Simulation summary

formula; space group; case; functional; remark; result
MnO4Rb3; I-42m, No. 121; -; TM; -; magnetic moment per atom 0.25 μB per atom
Mo2ReS4Se2; Cm, No. 8; -; r2SCAN+D3(BJ); -; "cell parameter a 12.59 Å; b-axis lattice constant 3.237 Å; lattice constant c 9.672 Å; calculated density 6.527 g/cm^3; average nearest-neighbor distance ⟨dNN⟩ 2.414 Å; β angle of the conventional unit cell 120.9 °"
AsGa4N2Sb; P3m1, No. 156; -; MACE-MPA-0 (machine-learned potential); -; "arithmetic mean of the Voigt and Reuss shear moduli 18.45 GPa; Young's modulus (Voigt–Reuss–Hill average) 49.21 GPa; C11 83.09 GPa; C12 32.51 GPa; C13 28.40 GPa; C33 99.71 GPa"
Ca2CrO3Br; P4/nmm; -; LDA; "not the ground state; doubtful: it includes the strain energy of another functional's geometry"; ΔHf -2.72 eV per atom
Au4Bi3Ga3; P3m1, No. 156; -; r2SCAN; -; "cell parameter a 4.453 Å; lattice constant c 13.68 Å; calculated density 11.48 g/cm^3; average nearest-neighbor distance ⟨dNN⟩ 2.732 Å; smallest first-neighbour distance of bismuth 2.856 Å; longest Bi–X distance (X = first-shell neighbor) 3.031 Å"
S4SnTe; P-1, No. 2; -; r2SCAN+D3(BJ); -; electron effective mass m* 0.64 mₑ
Mo2Se8TaV; P3m1, No. 156; -1.5% [11-20] uniaxial strain; r2SCAN+rVV10; -; "DOS within ~0.4 eV of EF 0.197 states/eV per atom; degree of spin polarisation around EF -10.35 %; maximum spin magnetic moment on a single atom 1.128 μ_B; strain-induced change in total energy 2.388 meV/atom; uniaxial stress (tension positive) -2.434 GPa"
IrSb; F-43m, No. 216; -; r2SCAN; -; "DOS within ~0.2 eV of EF 0.565 states/eV per atom; average band velocity magnitude at EF 7.642 10⁵ m/s; E − E(P63/mmc) 418.1 meV/atom"
BrFeN3O3; P63mc, No. 186; at a pressure of 1 GPa; r2SCAN+D3(BJ); -; atomic volume 16.2 Å3/atom
AgPt6Zr; Cmmm, No. 65; ordered Cmmm structure; EAM (force field); -; "speed of sound (shear waves, polycrystal) 1.308 km/s; θD^el 175.2 K"
Co3NbTi2; P4/mmm, No. 123; -; PBEsol; -; ΔHf -0.33 eV per atom
Al2MoNbTi; P-1, No. 2; +1% [001] uniaxial strain; r2SCAN; -; "cell parameter a 5.274 Å; b-axis lattice constant 5.279 Å; lattice constant c 6.975 Å; calculated density 5.969 g/cm^3; average nearest-neighbor distance ⟨dNN⟩ 2.663 Å; smallest first-neighbour distance of aluminum 2.629 Å"
WMo2TaSe8; P3m1; -; HSE06+D3(BJ); -; DOS within ~0.4 eV of EF 0.159 states/eV per atom
BiCu2F8Sr; P-1, No. 2; -; HSE06; -; calculated band gap 0.00 eV
Al7PAs6; R3m; +2% biaxial strain in the (0001) plane, other dimensions held; r2SCAN; -; electron effective mass m* 0.33 mₑ
GePtSn2Sr; I4mm, No. 107; -; PBEsol; -; ΔHf -0.66 eV per atom
MgO4Sr; C2, No. 5; (100) plane strained biaxially by +1%; r2SCAN; -; electron effective mass m* 1.47 mₑ
La2Ni4InSi3; P-4m2; -4.5% uniaxial strain along [100]; CHGNet 0.3.0 (machine-learned potential); -; "strain-induced change in total energy 5.008 meV/atom; uniaxial stress (tension positive) -2.143 GPa"
Ag2Cl6Te; R3, No. 146; ordered R3 structure with 33% unlike-atom pairs; r2SCAN+D3(BJ); doubtful: a label or description may not fit the structure that was computed; atomic volume 25.9 Å3/atom
AuIn5Sc; P4/mmm, No. 123; -2% [001] uniaxial strain; PBEsol; -; "DOS within ~0.2 eV of EF 0.442 states/eV per atom; strain-induced change in total energy 1.879 meV/atom; uniaxial stress (tension positive) -1.326 GPa"
Cl4CsK2Rb; P2/m, No. 10; -; HSE06; -; "calculated lowest direct band-gap energy E_dir 6.197 eV; median energy of optical transitions 11.98 eV"
Br3Cl3Fr2Pt2; R-3m, No. 166; -; PET-MAD-S 1.6 (machine-learned potential); -; atomic volume 27.9 Å3/atom
CoFeTaTi; F-43m, No. 216; (001) plane strained biaxially by -3%; r2SCAN; doubtful; atomic volume 13.4 Å3/atom
In2Ni3Te2; C2/m, No. 12; (100) in-plane biaxial strain of +1.5%, no out-of-plane cell relaxation; vdW-DF-C09; -; "DOS within ~0.2 eV of EF 0.522 states/eV per atom; strain-induced change in total energy 5.585 meV/atom; mean in-plane stress σ∥ (positive = tensile) 2.816 GPa"
Al4Ge2NiY2; I4/mmm, No. 139; -; rSCAN; doubtful; DOS within ~0.2 eV of EF 0.336 states/eV per atom
AlScSe2Te2Zn; C2, No. 5; -; evGW@r2SCAN; -; calculated band gap 2.51 eV
MgNa4Se8Si2Zn; Amm2, No. 38; -; SCAN+rVV10; -; calculated lowest direct band-gap energy E_dir 1.530 eV
CuDyOSe; P4/nmm, No. 129; (100) plane strained biaxially by -0.75%; MACE-MPA-0 (machine-learned potential); -; atomic volume 16.4 Å3/atom
O3ScV; P63/mmc, No. 194; -; r2SCAN+rVV10; -; maximum spin magnetic moment on a single atom 1.894 μ_B
BaLaNO; R3m, No. 160; -; PBEsol+D3(BJ); -; hole conductivity effective mass (directional harmonic mean) 1.080 mₑ
NiPtSi2Ti2; R3m, No. 160; +1.2% [11-20] uniaxial strain; SCAN+rVV10; -; calculated lowest direct band-gap energy E_dir 1.409 eV
MnNiTe; R3m, No. 160; -; OFR2; -; magnetic moment per atom 0.00 μB per atom